DFT results

Q: What does r2SCAN+U+rVV10 give for C₂H₁₄F₄N₂O₂V (P-1)?
A: The magnetisation is 0.060 T.

Q: What does r²SCAN give for LaYMg₃ (Imma)?
A: The magnetisation is 0.015 T and the spin polarisation at Fermi level is -2 %.

Task: estimate the r2SCAN+U result for Y₃FeO₆ (Cmc2₁).
Answer: magnetisation 0.44 T

Q: What does r2SCAN+U give for Ag₅Mn₂Cl₁₂ (C2/m)?
A: The magnetisation is 0.21 T and the spin polarisation at Fermi level is 77 %.

Q: What does r²SCAN give for ZrNiAuAl (P6₃mc)?
A: The magnetisation is 0.039 T and the spin polarisation at Fermi level is 40 %.

Q: What does r²SCAN give for La₁₂MgGe₅ (Immm)?
A: The magnetisation is 0.031 T and the spin polarisation at Fermi level is 4 %.

Task: estimate the r²SCAN result for Sc6PtSb2 (P-62m).
Answer: magnetisation 0.24 T and spin polarisation at Fermi level 37 %

Q: What does r2SCAN+U give for Tl₃CeF₆ (P2₁/c)?
A: The magnetisation is 0.054 T.